DFT results

2H-MoTe2 (P63/mmc), Ge on Te's site; DD-RSH-CAM (remark: a lower state may be missing); zero-phonon line for hole capture in charge state -1: 0.89 eV; lattice relaxation energy for hole capture by the -1 charge state: 0.37 eV; avg. phonon energy (h⁺ capture at q = -1): 14 meV; lower-bound Huang-Rhys factor for capture of a hole by the defect with charge -1: 27.1; crossing-point barrier for nonradiative multiphonon hole capture by the center in charge state -1: 0.19 eV; photoluminescence peak energy for radiative recombination of a valence-band hole with the defect in charge state -1: 0.53 eV
Pd adatom on free-standing 1T-phase PtSe2 monolayer with a single Pt monovacancy; rev-vdW-DF2 on r2SCAN+rVV10 geometries (remark: the same calculation in r2SCAN+rVV10 missed its lab check; may not be converged; the highest hop lies on one face, not in the crossing); penetration transition-state energy vs. free atom: -2.31 eV; energy relative to an adatom on the pristine sheet at the transition state for passing through: 0.12 eV
gas-phase dissociative ionization e⁻ + PHMe2 → PHMe⁺ + CH3 + 2 e⁻; ωB97M-V//ωB97X-D3(BJ) (remark: not checked against measurements); thermochemical onset at 0 K: 11.66 eV
Ga-Zn-O in the amorphous phase (Ga:Zn at. ratio 5:1), Ga atom (neighbours O at 1.83, 1.87 and 1.89 Å; nearest metal Ga at 2.63 Å; 1.85 Å from the defect) with the most spin in its sphere at an O vacancy holding one H (charge 0; as H on metal; the missing O was bonded to 3 Ga; nearest metals Ga at 1.7 Å, Ga at 1.9 Å, Ga at 2.1 Å, Ga at 3.4 Å and Ga at 3.5 Å); HSE06 on r2SCAN geometries (remark: a learned potential made the glass; it may ionize in a larger cell; this form is never the stable one in HSE06); integrated s spin density within the atom's PAW sphere: 0.083 electrons; p-orbital spin population in the atom's PAW sphere: 0.070 electrons; d-orbital spin population in the atom's PAW sphere: 0.012 electrons
F_i in a-Ga-Zn-O (Ga:Zn = 1:5), site where it relaxes to a fluoride ion in charge state -1, F coordinated to two Zn atoms at 2.03 and 2.05 Å, EF at the CBM, relative to ½F2; HSE (remark: a learned potential made the glass; not checked against measurements; one site in one model); E_f (q = -1): -3.23 eV
amorphous oxide with a metal composition of In:Ga:Zn = 10:1:1, O atom (bonded to 3 In and 1 Ga; 2.96 Å from the defect) at interstitial H (charge -1; as a hydroxyl; nearest metals In at 2.6 Å, Ga at 2.6 Å, Ga at 2.8 Å, In at 2.8 Å and In at 3.1 Å); r²SCAN (remark: not checked against measurements; a learned potential made the glass; it may ionize in a larger cell; metals trap two of the electrons, and in HSE06 such forms are almost never as stable as charge +1; includes a lasting rearrangement of the glass; without the cell's charged background, about 0.2 eV higher per unit of positive charge; with the core hole its sign may differ); initial-state O 1s core-level shift (CLS) from the mean O binding energy in the defect-free film: 0.38 eV; initial-state O 1s core-level binding energy shift relative to the same atom in the defect-free structure: 0.07 eV
clean Ta(110), ordered monolayer of the carboxylic acid C9H18O2 (R-COOH → RCOO* + ½ H2, R = octyl), packing density 4.35 molecules/nm², 1 per supercell; optB88-vdW on rev-vdW-DF2 geometries (remark: not checked against measurements; a carboxylate has bent over, and binds through its carbon too); energy change per molecule on reaction of the gas with the uncoated surface (negative if energy is released): -4.18 eV
Si, C–Au defect pair (C_i–Au_Si), charge -2, spin 1/2, about Cs symmetry, nucleus: Si with 1 C at 1.86 Å, 3 Si at 2.30 to 2.49 Å and 1 Au at 2.42 Å, 1.86 Å from the atom with the most spin; r2SCAN on HSE06 geometries (remark: another electronic state than HSE06's); integrated spin magnetization in the atom's Voronoi volume: 0.008 electrons
Ge vacancy close to the interface of a Si0.5Ge0.5 epilayer pseudomorphically strained to Si(001), in the Si0.5Ge0.5, 3.5 Å away from interface 1, site bonded to 2 germanium and 2 silicon atoms; HSE (remark: one site in one model); net magnetic moment (spin only) in charge state -1: 1 Bohr magnetons; closest Si–Si distance across the vacancy at charge -1: 2.77 angstrom; Hirshfeld spin on the main spin-bearing atom, Ge, q = -1: 0.18 Bohr magnetons
β-Si3N4(0001) with 6.0 NH2/nm² and 6.0 NH/nm², band of the symmetric N-H stretch of weakly hydrogen-bonded NH2 bonded to Si (5 modes per cell) at the reacting site before the step Mo(CO)6 → Mo(CO)5* + CO, in-plane cell area of 1.5 nm²; r2SCAN+rVV10 (remark: such values missed their lab check in r2SCAN+rVV10); intensity-weighted mean harmonic frequency: 3499 1/cm; harmonic wavenumber after deuteration (H → D): 2529 1/cm
SF6 on clean Rh(111), molecularly adsorbed at 1.01 per nm²; rev-vdW-DF2 (remark: the same calculation in r2SCAN+rVV10 missed its lab check; at best metastable, as a reacted form is lower in r2SCAN+rVV10); binding energy to the surface (negative if bound): -0.20 eV
CsCl-type LuMg, r2SCAN lattice parameters and atomic positions; GGA-PBEsol; ρ₀ × λ, isotropic constant electron mean free path: 10.5 ×10⁻¹⁶ Ω m²
reaction H2* + Br* → HBr* + H* on Si-terminated TiSi(210) (axes b < c < a); r2SCAN+rVV10//rev-vdW-DF2 (remark: not checked against measurements); ΔE_rxn (species adsorbed separately): 1.17 eV
beta-TiCu4, r²SCAN meta-GGA geometry, axes labelled c, a, b from longest to shortest; PBEsol + Boltzmann transport with a constant mean free path (remark: the same calculation in r2SCAN missed its lab check; a component's sign depends on the scattering that is assumed); ordinary Hall coefficient R0 at 295 K in a weak field parallel to a (negative for electron-like carriers): -1.93 ×10⁻¹⁰ m³/C; weak-field ordinary Hall coefficient at 295 K with the magnetic field along the b axis: 0.991 ×10⁻¹⁰ m³/C; initial slope dρ_H/dB of the ordinary Hall resistivity at 295 K for B ∥ c (negative if electron-like): 0.470 ×10⁻¹⁰ m³/C; direction-averaged ordinary low-field Hall coefficient RH at 295 K (negative for electrons): -0.156 ×10⁻¹⁰ m³/C
Ga-Zn-O in the amorphous phase (Ga:Zn at. ratio 1:2), O atom (neighbours Zn at 1.95 Å (which has 4 O), Zn at 1.97 Å (5 O), Zn at 1.98 Å (4 O); H at 2.20 Å; 2.2 Å from the defect) with the most spin in its sphere at interstitial H (charge 0; as H on metal; nearest metals Zn at 1.6 Å, Zn at 1.7 Å, Ga at 2.6 Å, Zn at 2.7 Å and Zn at 2.9 Å); LAK on r2SCAN geometries (remark: a learned potential made the glass; the structure isn't a minimum in HSE06; this form is never the stable one in HSE06); integrated s spin density within the atom's PAW sphere: 0.006 electrons; p-orbital spin population in the atom's PAW sphere: 0.186 electrons
bare Mo(110), reaction [C4H4N]* + MoO2Cl2 → Cl* + [C4H4N]MoO2Cl* at a full inhibitor layer of pyrrole (bound by pyrrole → C4H4N* + ½ H2; 4.6 per nm²), 1.54 nm² cell; r2SCAN+rVV10 (remark: not checked against measurements; from a constrained structure, not a true saddle; the adsorbed precursor is ionized, so this holds only at about one per cell); activation energy from the adsorbed state: 0.80 eV
amorphous SiO2 with 4.1 OH per nm², (cyclopentadienyl)tris(dimethylamido)hafnium adsorbed on a full inhibitor layer of benzotriazole (bound by benzotriazole + OH* → C6H4N3* + H2O; 2.1 per nm²), 1.45 nm² cell, gas at 10 Pa; transition-state theory on optB88-vdW//r2SCAN+rVV10 (remark: not checked against measurements; one patch of a glass that a learned potential made; the slab has a lower form; with estimated vibrations); log10 θeq of the intact molecule at 250 °C, neglecting reactions: -3.0
gas-phase reaction [MgI2]2 → 2 MgI2; CCSD(T)//PBE0-D3(BJ) (remark: not checked against measurements); Δ_dissH(298 K): 141.5 kJ mol⁻¹
initially bare Ru(0001), after adsorbing 11.9 Cl per nm², reaction 1/2 Cl2(g) → Cl(surface), 0.76 nm² cell; r2SCAN+rVV10 (remark: this method missed its lab check); ΔEr averaged over coverage from 0 to this value: -2.05 eV; mean ΔE_rxn from 7.9 nm⁻² up to this coverage: -1.18 eV
amorphous HfO2 with 6.7 OH per nm², (cyclopentadienyl)tris(dimethylamido)hafnium adsorbed on a full inhibitor layer of methanesulfonic acid (bound by MeSO3H + OH* → CH3SO3* + H2O; 4.2 per nm²), 1.19 nm² cell; rev-vdW-DF2//r2SCAN+rVV10 (remark: not checked against measurements; one patch of a glass that a learned potential made); E_ads of the molecule (negative = bound): -0.68 eV
the reaction cyclo[CH(SiCl)CHCHCHCH]* → cyclo[CH(Si)CHCHCHCH]* + Cl* on Si-terminated hexagonal MoSi2(10-11); rev-vdW-DF2 (remark: this method missed its lab check); Ea from the adsorbed reactant: 0.30 eV
Cu2Al3 (P-3m1), interstitial Al, in an open site, not as a dumbbell, lowest such form found; PBEsol + dilute-defect thermodynamics (remark: not checked against measurements); Arrhenius formation energy at 300 °C at exact stoichiometry: 1.34 eV; effective formation energy at 300 °C with 0.2 at.% excess Al: 1.32 eV; effective formation energy at 300 °C with 0.2 at.% excess Cu: 1.36 eV
wurtzite GaN with Li on 4.17% of the cation sites and Zr on 8.33% of the cation sites, stress-free, one quasi-random Ga42Zr4Li2N48 cell; r²SCAN (remark: not checked against measurements); kt²: 2.9 %
α-Ga2O3 (R-3c), C-for-O substitution (CO), 1E20 defects/cm3 of charge +4, C shifted off its lattice site (interstitial-like, adjacent vacancy), no phonon scattering by carriers, direction-averaged; PBEsol (partly with r2SCAN force constants) + T-matrix and Boltzmann transport (remark: the same calculation in r2SCAN missed its lab check on dopants that give free carriers; the defect's scattering is probably a little low); relative decrease in lattice thermal conductivity κL at 300 K: 40 %; defect-induced thermal resistivity at 300 K: 44 m K/kW
fluorinated (-111) surface of monoclinic ZrO2 with 18.0 F atoms per nm², ligand transfer F* + Si(CH3)4 → CH3* + SiF(CH3)3, which hands CH3 to a top Zr atom (originally bonded to 5 F and 3 O), surface area of 1.33 nm² per cell; HSE06-D3(BJ)//r2SCAN+rVV10 (remark: not checked against measurements; other bonds change too; the product has a lower form; the starting site has a lower form; the surface is metastable, as it has a lower form); ΔE (separated reactants → separated products): 1.15 eV; desorption energy of the product molecule: 1.13 eV
reaction AlH(CH3)2Cl* + Rh(PF3)2* → Rh(CH3)(PF3)2* + AlH(CH3)Cl* on the Al/Rh-terminated RhAl(110) surface; r2SCAN+rVV10//rev-vdW-DF2 (remark: this method puts whole depositions too far uphill; a bond is so stretched that an adsorbate may be little more than its pieces); ΔE_rxn (species adsorbed separately): 0.47 eV
diamond (C), Pd on a lattice site (PdC), defect charge +2, concentration 1e20 cm⁻³, carrier-phonon scattering not included; r2SCAN + T-matrix and Boltzmann transport (remark: this method missed its lab check on dopants that give free carriers); average defect scattering rate of 4 THz phonons from the force-constant difference alone: 0.23 ns⁻¹; average defect scattering rate of 6 THz phonons from the force-constant difference alone: 1.3 ns⁻¹; average defect scattering rate of 8 THz phonons from the force-constant difference alone: 5.0 ns⁻¹; average defect scattering rate of 12 THz phonons from the force-constant difference alone: 120 ns⁻¹; average defect scattering rate of 16 THz phonons from the force-constant difference alone: 130 ns⁻¹; average defect scattering rate of 24 THz phonons from the force-constant difference alone: 100 ns⁻¹
gas-phase dissociative electron attachment e⁻ + NbEtF4 → NbEtF3 + F⁻; r2SCAN-D4//ωB97X-D3(BJ) (remark: not checked against measurements); thermochemical onset at 0 K: 2.28 eV
the gas-phase reaction MoF6 + H2 → MoHF5 + HF; ωB97M(2)//PBE0-D3(BJ) (remark: not checked against measurements); enthalpy of reaction at 298 K: 118.5 kJ mol⁻¹
aqueous cleavage of the Sn-O bond of Sn(CH3)(OH)2-OSn(OH)2CH3 (a cluster model of a tin-oxo resist) by HO2⁻ (keeping its O-O bond), 3 added explicit waters, c(etchant) = 1 mol/L, via initial addition of the new group to the metal; LC-ωPBE-D3(BJ)/SMD//B3LYP-D4 (remark: this method missed its lab check; includes the metal's uptake of water; the metal may hold too few waters; forms with a further bridge, which can be much lower, were left out); Gibbs energy change ΔG for forming the prereaction complex from the separated reactants at 25 °C: -34.9 kJ mol⁻¹; ΔG‡(TS1) vs. separated reactants (Sn–O formation, 25 °C): -24.1 kJ mol⁻¹; ΔG for forming the first intermediate, with the bond unbroken and a new non-water ligand on the metal, from the separate reactants at 25 °C: -32.4 kJ mol⁻¹; G_rel of the 2nd TS (2 H transfers, T = 25 °C, zero at isolated reactants): -16.4 kJ mol⁻¹; ΔG(separated reactants → Int2) at 25 °C, with the bond still intact and a new ligand other than water on the metal: -43.5 kJ mol⁻¹; Gibbs free energy of the product complex relative to the separated reactants at 25 °C: -18.2 kJ mol⁻¹
the gas-phase dissociative ionization e⁻ + SiHCl → SiH + Cl⁺ + 2 e⁻; ωB97M-V//ωB97X-D3(BJ) (remark: not checked against measurements); thermochemical onset at 0 K: 17.50 eV
silver adatom on copper (100); r2SCAN+rVV10; minimum adatom–Cu distance in the ground-state adsorption geometry: 2.57 angstrom; zad − z_top(clean) at the lowest-energy site: 1.85 angstrom; Bader charge q in the most favorable site: -0.06 e; magnitude of the Hirshfeld atomic spin population N↑ − N↓ of the adatom at the minimum-energy site: 0.00 Bohr magnetons